Crystal; Symmetry; System; Functional; Remark; Result
Ba₃PtO₄; #139; +1% equibiaxial strain in (001); DFT (PBEsol); -; "lowest zone-center optical phonon frequency (negative if imaginary) 31.80 1/cm; mean high-frequency relative permittivity 5.635; directionally averaged long-wavelength refractive index 2.374; extraordinary minus ordinary refractive index -0.238"
GeTiO4; C2221; -; PBEsol+DMFT; -; "maximum long-time d-shell magnetic moment in the paramagnetic phase 0.043 μ_B; instantaneous d-shell moment (maximum over sites) 1.207 μ_B"
Zr4CuPd3Al4; P2/m; -; hybrid DFT (HSE06); doubtful: the cells may be in different spin or electronic states, so their differences needn't come from the stated change; excess enthalpy over a mechanical mixture of Imma ZrCuAl and Imma ZrPdAl -13.63 meV per atom
MgHg₃SeTe₃; #160; +0.8% equibiaxial strain in (0001); hybrid DFT (HSE06); -; theoretical VBM–CBM gap 0.22 eV
Na₂CN₂ (sodium carbodiimide); #12; -; hybrid DFT (HSE06); -; theoretical E_g^dir 4.711 eV
CdZn3S3Se; R3m; -; DFT (PBEsol); -; Debye temperature from elastic wave velocities 289.7 K
Sc₂InAlN₄; #160; -; PET-OMat-S (machine-learned potential); -; "c44 102.2 GPa; Poisson's ratio (Voigt–Reuss–Hill average) 0.250; longitudinal wave speed c_L in a polycrystal 8.038 km s⁻¹; polycrystalline transverse sound velocity 4.641 km s⁻¹; Debye temperature from elastic wave velocities 687.1 K"
InAl₂BN₄; #111; P = 10 GPa; PBEsol+D3; -; theoretical VBM–CBM gap 2.33 eV